Within PET-OMat-S (machine-learned potential), NiCo2SiGe in P3m1, trigonal is found to have an enthalpy of formation of -0.30 eV atom⁻¹.
A (100)-oriented surface of Mo3B2 in P4/mbm, tetragonal (12.1 Å film) was studied in DFT (PBE), where its workfunction equals 4.43 eV.
orthorhombic NiGe in Pnma, orthorhombic was studied in DFT-LDA (remark: doubtful: it includes the strain energy of another functional's geometry), where its enthalpy of formation equals -0.39 eV atom⁻¹.
Within PBE+D3(BJ), a 2D sheet of MnZnPCl in R3m, rhombohedral (1 layer) (remark: not the ground state) is found to have a largest local spin magnetic moment μ_spin of 4.136 μ_B.
A (10-10)-oriented surface of 2H-SiC (8.0 Å film, hydrogen-capped) was studied in rSCAN, where its ionization potential equals 5.21 eV.
Within DFT (PBE), a (11-20)-oriented surface of PtCuSn2 in P-3m1, trigonal (8.2 Å film) (remark: doubtful: it includes the strain energy of another functional's geometry) is found to have a surface energy σ of 1.06 J m-2.
Within HSE06 hybrid DFT, neutral Br_Cl in a sheet of Ti2N2ClBr (24-atom cell) is found to have a computed widest gap in the density of states around E_F of 1.612 eV and a computed energy gap between occupied and unoccupied states of 1.612 eV.
Within r2SCAN meta-GGA, the (10-10) surface of Pd3PtTe4 in P-3m1 (3.6 Å film) (remark: doubtful) is found to have an electronic density of states near the Fermi level (within about 0.2 eV) of 0.417 states/eV per atom.